Computed values

* vacant oxygen site near the boundary between amorphous SiO$_{2}$ and the ($\bar{2}$01) face of β-phase Ga$_{2}$O$_{3}$, site with 3 Ga nearest neighbours, 3.8 Å into β-Ga$_{2}$O$_{3}$ from interface 2: DFT-r2SCAN (remark: one site in one model; a metastable level in HSE06; the same calculation in HSE06 missed its lab check) transition level above valence band of β-Ga2O3 (+2/+1) 2.09 eV, transition level above valence band of β-Ga2O3 (+1/0) 1.48 eV